Computed values

crystal & system & method & remark & transition level above valence band of amorphous Al2O3 (+1/0) [eV] & transition level below conduction band of amorphous Al2O3 (+1/0) [eV] & transition level above valence band of amorphous SiO2 (+1/0) [eV] & transition level below conduction band of amorphous SiO2 (+1/0) [eV] \\
\hline
an O vacancy near the interface of amorphous Al2O3 on amorphous SiO2 & 4.5 Å into the amorphous SiO2 from interface 2, at a site bonded to 2 Si & hybrid DFT (HSE06) & one site in one model; a metastable level; this method missed its lab check & 2.93 & 2.51 & 3.42 & 4.05 \\